Calculations on TiRhCu2Al8 (P422, No. 89) with PBEsol+DMFT yield a largest lasting moment of a d shell in the paramagnet of 0.314 μB, a largest instantaneous moment of a d shell of 1.674 μB and a mass enhancement of the quasiparticles of 1.095.

Calculations on NbO (R-3m, No. 166) with PBEsol+DMFT yield a largest lasting moment of a d shell in the paramagnet of 0.098 μB, a largest instantaneous moment of a d shell of 1.524 μB and a mass enhancement of the quasiparticles of 1.124.